DFT results

Calculations on the reaction Al(dmap)I* → AlI* + dmap* on Al-terminated θ-CuAl2(001) (dmap: 1-dimethylamino-2-propoxide) with rev-vdW-DF2 (remark: DFT didn't follow the whole path) yield an Al–O distance in the transition state, breaking bond of 2.64 Å, a magnitude of the TS imaginary frequency with the slab atoms held fixed of 139 cm^-1, a transition-state net Bader charge of the adsorbate of -1.07 e and a zero-point energy correction to the forward activation energy of -0.04 eV. Calculations on the reaction Al(CH3CH(CH2)CH3)(CH3CH(CH3)O)* → Al(CH3CH(CH2)CH3)* + CH3CH(CH3)O* on Al-terminated γ-TiAl(110) with rev-vdW-DF2 yield an Al–O distance in the transition state, breaking bond of 2.93 Å, a magnitude of the TS imaginary frequency with the slab atoms held fixed of 50 cm^-1 and a zero-point energy correction to the forward activation energy of -0.02 eV. With rev-vdW-DF2, we obtain for the elementary step Al(CH3O)Cl* + * → AlCl* + CH3O* on Al-terminated Al3Ta(110) (remark: the saddle has no imaginary mode on a rigid slab) an Al–O distance in the transition state, breaking bond of 3.26 Å, a transition-state net Bader charge of the adsorbate of -1.38 e and a zero-point energy correction to the forward activation energy of -0.03 eV. With rev-vdW-DF2, we obtain for the reaction Al(CH3CH(CH2)CH3)(dmap)* → Al(CH3CH(CH2)CH3)* + dmap* on Al/Ni-terminated NiAl(110) (dmap: 1-dimethylamino-2-propoxide) (remark: the saddle has no imaginary mode on a rigid slab; a much lower path may exist; DFT didn't follow the whole path) an Al–O distance in the transition state, breaking bond of 2.60 Å, a transition-state net Bader charge of the adsorbate of -0.09 e and a zero-point energy correction to the forward activation energy of -0.05 eV. Calculations on Al(acac)(CH3)* → Al(CH3)* + acac* on the Al/Co-terminated CoAl(110) surface (acac: acetylacetonate) with rev-vdW-DF2 (remark: the saddle has no imaginary mode on a rigid slab; DFT didn't follow the whole path) yield an Al–O distance in the transition state, breaking bond of 2.35 Å, a transition-state net Bader charge of the adsorbate of -1.05 e and a zero-point energy correction to the forward activation energy of -0.04 eV.